| formula | space group | case | functional | average distance from Al to its 12 nearest neighbors [Å] |
|---|---|---|---|---|
| orthorhombic CdTiAlGa | Pmmm, no. 47 | superlattice period 3 + 3 | r2SCAN meta-GGA | 2.868 |